With PBEsol, we obtain for RuFe2Pt [P4/mmm] (remark: not the ground state) a density of states within about 0.2 eV of the Fermi energy of 1.491 states/eV per atom, a mean Fermi speed of 2.161 10⁵ m/s, a spin polarization P close to the Fermi level of -31.38 % and a max. atomic spin moment ms of 2.492 μ_B.

With PBEsol, we obtain for Mn3Co3Pt2 [P4mm] (+2% biaxial strain in the (001) plane, other dimensions held) (remark: not the ground state) a density of states within about 0.2 eV of the Fermi energy of 0.900 states/eV per atom, a spin polarization P close to the Fermi level of -39.69 % and a max. atomic spin moment ms of 3.575 μ_B.

Calculations on HfTe2 [P-3m1] with LDA yield a density of states within about 0.2 eV of the Fermi energy of 0.308 states/eV per atom and a mean Fermi speed of 5.176 10⁵ m/s.

Calculations on SrTiGa4 [P6/mmm] with r2SCAN yield a density of states within about 0.2 eV of the Fermi energy of 0.584 states/eV per atom.

With rSCAN, we obtain for TaNb2CN2 [P-6m2] a density of states within about 0.2 eV of the Fermi energy of 0.388 states/eV per atom.

With vdW-DF-C09, we obtain for FeCo7 [P4/mmm] (-1.5% uniaxial strain along [100], other dimensions held) a density of states within about 0.2 eV of the Fermi energy of 1.177 states/eV per atom, a spin polarization P close to the Fermi level of -53.46 % and a max. atomic spin moment ms of 2.516 μ_B.

Calculations on FeRhPtAl [Pmmm] with RPBE yield a density of states within about 0.2 eV of the Fermi energy of 0.716 states/eV per atom, a mean Fermi speed of 3.041 10⁵ m/s, a spin polarization P close to the Fermi level of -68.14 % and a max. atomic spin moment ms of 2.958 μ_B.

Calculations on SnSiGe2 [R3m] (-1% biaxial strain in the (0001) plane) with r2SCAN yield a density of states within about 0.2 eV of the Fermi energy of 0.035 states/eV per atom.